Simulation summary

crystal & method & work of separation W$_{sep}$ [J/m2] & minimum interfacial distance [Å] & interface dipole [eV] \\
\hline
InBr(010)/Si(110), fit 3 & r²SCAN+rVV10 & 1.03 & 2.34 & -1.35 \\
R-3c RhF3(01-12) on Pnma LaBO3(101) & r²SCAN+rVV10 & 1.47 & 2.02 & 3.00 \\